* AgSnI3 [P1]: PBEsol formation energy per atom -0.53 eV atom⁻¹
* CaAg2Te2 [P-3m1]: r2SCAN formation energy per atom -0.82 eV atom⁻¹
* BaSn2F6 [Immm]: r2SCAN formation energy per atom -2.90 eV atom⁻¹
* La2NiCu [Amm2]: r2SCAN+rVV10 formation energy per atom -0.19 eV atom⁻¹
* ScZrP2 [P4/mmm]: r2SCAN+SOC formation energy per atom -1.64 eV atom⁻¹
* Zr4GeC2As [P-6m2]: PET-OMAD-S (machine-learned potential) formation energy per atom -1.00 eV atom⁻¹
* W4Ag [I4/m]: PBEsol formation energy per atom 0.46 eV atom⁻¹
* Mg2Cd2Se3S [P1]: rev-vdW-DF2 (remark: doubtful: it includes the strain energy of another functional's geometry) formation energy per atom -0.92 eV atom⁻¹